DFT-PBEsol gives Ca₄PbTe₅ (I4/mmm, tetragonal) (remark: doubtful) a relative permittivity εr (electronic contribution, averaged over directions) of 10.03 and an orientationally averaged refractive index in the long-wavelength limit of 3.168. SOGGA gives MgGaAlSeS2Te (P1) (-0.8% biaxial strain in the (001) plane) a relative permittivity εr (electronic contribution, averaged over directions) of 6.093 and an orientationally averaged refractive index in the long-wavelength limit of 2.468. r2SCAN+D3(BJ)-ATM gives Tl2Ti2O7 (C2/m) a relative permittivity εr (electronic contribution, averaged over directions) of 4.906 and an orientationally averaged refractive index in the long-wavelength limit of 2.215. r2SCAN+D3(BJ) gives AgBC₄P₂N₂ (Cmm2, orthorhombic) a relative permittivity εr (electronic contribution, averaged over directions) of 3.051 and an orientationally averaged refractive index in the long-wavelength limit of 1.747. r2SCAN+D4 predicts that KAgCdS₂ (P2/c, monoclinic) has a relative permittivity εr (electronic contribution, averaged over directions) of 4.452 and an orientationally averaged refractive index in the long-wavelength limit of 2.110. DFT-r2SCAN predicts that LiIBr₂ (P6₃/mmc, hexagonal) (-1% uniaxial strain along [1-100]) (remark: doubtful) has a relative permittivity εr (electronic contribution, averaged over directions) of 4.463 and an orientationally averaged refractive index in the long-wavelength limit of 2.113. DFT-PBEsol predicts that ZnSiAsP (I2₁2₁2₁, orthorhombic) (remark: doubtful) has a relative permittivity εr (electronic contribution, averaged over directions) of 11.80 and an orientationally averaged refractive index in the long-wavelength limit of 3.436. DFT-r2SCAN gives MgBe₂SeS₂ (Cc, monoclinic) a relative permittivity εr (electronic contribution, averaged over directions) of 4.751 and an orientationally averaged refractive index in the long-wavelength limit of 2.180.